Calculated properties

Ba4RhO6 (R-3c) was studied in DFT (r2SCAN), where its centroid of the phonon DOS equals 238 cm^-1, its Debye temperature θ_D from the average phonon frequency equals 456 K, its largest phonon DOS gap equals 19 cm^-1, its zero-point vibrational energy (ZPVE) equals 44.2 meV/atom and its constant-volume specific heat (Cv, 298 K) equals 0.321 J g⁻¹ K⁻¹.